According to DFT-PBE, a (0001)-oriented surface of KMo3Te3 (#176) (6.8 Å slab) (remark: doubtful: it includes the strain energy of another functional's geometry) has a surface energy of 0.7 J/m². According to DFT-PBEsol, Cd3SSe2 (#164) (remark: doubtful) has a density of states within about 0.4 eV of the Fermi level of 0.151 states/eV per atom. According to HSEsol, a (001)-oriented surface of clinoenstatite-type MgGeO3 (7.7 Å slab) (remark: doubtful: the cells may differ in a second way, such as a distortion that only some of them made, so their differences needn't come from the stated change) has an ionization potential of 7.7 eV. According to r2SCAN+D3(BJ), neutral interstitial Ti in TiSn2S4Se2 (#156) (36 atoms/cell) (remark: doubtful: the moment doesn't fit the electron count, so bands are partly filled on this k-mesh) has a net spin moment of the cell of 0.624 μB and a largest spin moment on one atom of 0.197 μB. According to rSCAN, Sr2HfSnO6 (#87) has a calculated band gap of 5.0 eV. At the LAK level, Zr2Ti3Nb (#187) (remark: doubtful: it includes the strain energy of another functional's geometry) shows an energy of mixing from ZrTi2 and ZrNb2 in the P-6m2 structure of 8.342 meV/atom. At the DFT-PBEsol level, a (100)-oriented surface of CeAuSb2 (#129) (8.8 Å slab) shows a work function of 4.0 eV. According to DFT-PBE, half-Heusler TiCoSb has a volume of 17 Å³ per atom.